crystal	symmetry	case	theory	result
In3GaAl2N6	P3m1	-0.75% uniaxial strain along [1-100]	GGA-PBEsol	average lateral strain 0.207 %
IrPdSi	P$\bar{6}$2m, hexagonal	-	PET-OMat-S (machine-learned potential)	elastic modulus C$_{44}$ 89.33 GPa; ν$_{H}$ 0.392; polycrystalline longitudinal elastic wave velocity v$_{l}$ 4.702 km/s; polycrystalline shear wave velocity 1.981 km/s; elastic Debye temperature θ$_{D}$ 273.8 K